Simulation summary

1. am-InGaZnO$_4$, Ga atom (neighbours O at 1.81, 1.84 and 1.96 Å; nearest metal Ga at 2.98 Å; 1.98 Å from the defect) with the most spin in its sphere at an O vacancy (charge +1; the missing O was bonded to 1 In, 2 Ga and 1 Zn; nearest metals Ga at 2.0 Å, In at 2.4 Å, Ga at 2.5 Å, Ga at 2.8 Å and Zn at 2.9 Å): r2SCAN (remark: not checked against measurements; a learned potential made the glass; it may ionize in a larger cell; this method's Ga and In couplings were 30 to 70% too small in two measured radicals; the isotropic part lacks core polarization; this form is never the stable one in HSE06) a$_{iso}$ for ⁶⁹Ga 2269 MHz, ⁶⁹Ga hyperfine tensor eigenvalue closest to zero 2206 MHz, principal ⁶⁹Ga hyperfine coupling constant of intermediate magnitude 2208 MHz, largest-magnitude ⁶⁹Ga A-tensor principal component 2395 MHz
2. amorphous Ga2O3, Ga atom (neighbours O at 1.84, 1.87 and 1.90 Å; nearest metal Ga at 3.07 Å; 1.71 Å from the defect) with the most spin in its sphere at an O vacancy holding one H (charge 0; as H on metal; the missing O was bonded to 3 Ga; nearest metals Ga at 1.7 Å, Ga at 1.9 Å, Ga at 2.5 Å, Ga at 3.3 Å and Ga at 3.3 Å): LAK on r2SCAN geometries (remark: not checked against measurements; a learned potential made the glass; the isotropic part lacks core polarization; this form is never the stable one in HSE06) a$_{iso}$ for ⁶⁹Ga 4187 MHz, ⁶⁹Ga hyperfine tensor eigenvalue closest to zero 4096 MHz, principal ⁶⁹Ga hyperfine coupling constant of intermediate magnitude 4097 MHz, largest-magnitude ⁶⁹Ga A-tensor principal component 4367 MHz